formula; space group; case; lab value; theory; result
tetragonal ordered GaP0.4As0.2Sb0.4; I-4m2, No. 119; in the unit cell of In5P2AsSb2; -; r²SCAN; "elastic modulus C44 30.01 GPa; isotropic Poisson ratio (VRH) 0.007; longitudinal sound speed in the polycrystalline material 3.798 km s⁻¹; polycrystalline transverse sound velocity 2.676 km s⁻¹; Debye temperature (elastic) 278.6 K"
monoclinic Cu2AgFrS2; C2/c, No. 15; ordered P-1 structure; -; HSE; calculated band-gap energy 2.85 eV
orthorhombic Hg3PbS2Se2; Pmm2, No. 25; ordered Amm2 structure; -; PET-OMAD-S (machine-learned potential); average volume per atom 29.2 A^3/atom
LaSF; P4/nmm; -0.5% biaxial strain in the (001) plane; "unstrained LaSF (PbClF type, P4/nmm): a = 4.02, c = 6.99 Å; unstrained LaSF (tetragonal PbFCl type, P4/nmm): density = 5.54 g/cm³ (X-ray density)"; GGA-PBEsol; "a 3.985 Å; unit cell dimension c 6.939 Å; crystal density 5.726 g/cc; nearest-neighbor distance averaged over all atoms 2.672 Å; minimum distance from La to its nearest neighbors 2.554 Å; longest La bond length in the first coordination shell 2.554 Å"
Ba6Re2N6O; R-3; -0.8% biaxial strain in the (0001) plane; -; SOGGA; magnetic moment per atom 0.00 μB per atom
tetragonal ordered Ba2.5Sr1.5CaZn; I4mm, No. 107; ordered, space group I4mm, 53% unlike pairs; -; rev-vdW-DF2; near-Fermi-level density of states (DOS, window half-width ≈ 0.4 eV) 1.241 states/eV per atom
RuCu8; I4/mmm; -; -; GGA-PBEsol; average volume per atom 11.7 A^3/atom
Na4SrTe2F2; P4/mmm; -; -; LDA; calculated minimum direct energy gap 0.641 eV